Computed values

| Crystal | Space group | System | Method | Remark | Result |
|---|---|---|---|---|---|
| 14H-PbI2 | P3m1 | sheet, 4 layers | LDA | - | ionization energy 6.36 eV |
| Sr4PSe2 | Cmcm | Te substituting for P, 1 in 6 | r2SCAN+SOC | doubtful: it includes the strain energy of another functional's geometry | substitution energy -0.55 eV |